SiO$_{2}$(001) (P4$_{1}$2$_{1}$2) on an α-Ta(100) substrate by r²SCAN+rVV10 (remark: this method missed its lab check) => out-of-plane high-frequency dielectric constant of the film 2.24
cubic C(100) on a tetragonal TiAl(110) substrate, which rearranged by r²SCAN+rVV10 (remark: this method missed its lab check) => out-of-plane high-frequency dielectric constant of the film 5.81
cubic BaF$_{2}$(111) on a cubic Ir(110) substrate by r²SCAN+rVV10 (remark: this method missed its lab check) => out-of-plane high-frequency dielectric constant of the film 2.30
Pca21 HfO2(210) on monolayer WSe2 by r²SCAN+rVV10 (remark: this method missed its lab check) => out-of-plane high-frequency dielectric constant of the film 4.71
monoclinic Ta$_{2}$O$_{5}$(100) on a fcc Pt(111) substrate by r²SCAN+rVV10 (remark: this method missed its lab check) => out-of-plane high-frequency dielectric constant of the film 5.12
cubic SrF$_{2}$(110) on a hexagonal Ti(10$\bar{1}$1) substrate by r²SCAN+rVV10 (remark: this method missed its lab check) => out-of-plane high-frequency dielectric constant of the film 2.18
hexagonal BeO(11$\bar{2}$0) on a bcc Mo(100) substrate by r²SCAN+rVV10 (remark: this method missed its lab check) => out-of-plane high-frequency dielectric constant of the film 2.95
I41/amd HfSiO4(110) on P42/mnm RuO2(100) by r²SCAN+rVV10 (remark: this method missed its lab check) => out-of-plane high-frequency dielectric constant of the film 3.67
trigonal Ca(OH)$_{2}$(0001) on a 1L MoTe$_{2}$ substrate by r²SCAN+rVV10 (remark: this method missed its lab check) => out-of-plane high-frequency dielectric constant of the film 2.49
tetragonal Zr$_{3}$GeO$_{8}$(001) on a cubic TaC(100) substrate by r²SCAN+rVV10 (remark: this method missed its lab check) => out-of-plane high-frequency dielectric constant of the film 4.55
hexagonal AlN(10$\bar{1}$0) on an α-W(100) substrate by r²SCAN+rVV10 (remark: this method missed its lab check) => out-of-plane high-frequency dielectric constant of the film 4.20
Fm-3m MgO(100) on Fm-3m Cu(111) by r²SCAN+rVV10 (remark: this method missed its lab check) => out-of-plane high-frequency dielectric constant of the film 3.02
Cmc21 Si2N2O(010) on Fm-3m Ni(111) by r²SCAN+rVV10 (remark: this method missed its lab check) => out-of-plane high-frequency dielectric constant of the film 3.27
tetragonal Zr$_{3}$GeO$_{8}$(001) on a cubic TaN(100) substrate by r²SCAN+rVV10 (remark: this method missed its lab check) => out-of-plane high-frequency dielectric constant of the film 4.56
rhombohedral AlF$_{3}$(01$\bar{1}$2) on a cubic TaN(100) substrate by r²SCAN+rVV10 (remark: this method missed its lab check) => out-of-plane high-frequency dielectric constant of the film 1.98
ferroelectric orthorhombic HfO$_{2}$(100) on a cubic NbN(100) substrate by r²SCAN+rVV10 (remark: this method missed its lab check) => out-of-plane high-frequency dielectric constant of the film 4.63